Calculated properties

| Crystal | Space group | Case | Theory | Remark | Calculated band gap E<sub>g</sub> [eV] |
|---|---|---|---|---|---|
| ordered YIn<sub>0.75</sub>Ga<sub>0.25</sub>O<sub>3</sub> | P-1 | - | DFT-PBEsol | - | 2.87 |
| Pb4ZnSeTe4 | Cm | - | optB88-vdW+U | doubtful: the gap is so narrow that the bands may be crossed or inverted | 0.08 |
| MoTaN | P4/nmm | - | DFT (LDA) | - | 0.00 |
| ordered Sc<sub>0.25</sub>Ga<sub>0.25</sub>Al<sub>0.5</sub>N | Cmmm | at p = 6 GPa | DFT-r2SCAN | - | 2.62 |
| ordered SnS<sub>0.5</sub>Se<sub>1.5</sub> | Pmm2 | - | SOGGA | - | 0.00 |
| Ni5PdGe3 | Amm2 | - | DFT (LDA) | - | 0.00 |
| Au6Cu2Zn | Fmmm | - | DFT-HSE06 | doubtful: it relaxed to a cell whose proportions differ from the given one's by over 8% | 0.00 |
| V2Au | C2/m | +1% biaxial strain in the (100) plane, other dimensions held | HISS | - | 0.00 |
| Cd<sub>3</sub>Sn<sub>2</sub>CaO<sub>6</sub> | P4mm | - | MN15-L | - | 0.00 |
| Ge<sub>2</sub>TiSe<sub>2</sub>Te<sub>2</sub> | C2/m | same cell size and shape as Ge<sub>2</sub>SnSe<sub>2</sub>Te<sub>2</sub> | DFT-HSE06 | doubtful: a control may not isolate what it is meant to, or may not be quite as described | 0.52 |
| C6H2B2F2Se4 | P-1 | - | rev-vdW-DF2 | - | 2.83 |
| ordered Sc<sub>0.2</sub>In<sub>0.6</sub>Al<sub>0.2</sub>N | R3m | - | r²SCAN-L | - | 0.63 |